Q: What does DFT-r2SCAN give for an O vacancy in a TiN(001)/amorphous HfO2/TiN(001) stack (in a-HfO2, 7.2 Å from the outermost atomic plane of the electrode at interface 2, coordinated by 3 Hf, 8.6×10¹³ cm⁻²) (remark: one site in one model; only metastable here; another charge is nearly as low)?
A: The defect charge state with EF aligned to the electrode Fermi level is 1 e, the number of electrons transferred from the defect to the electrode (Bader) is 0.46 and the shortest Hf···Hf distance across the vacancy site is 3.24 Å.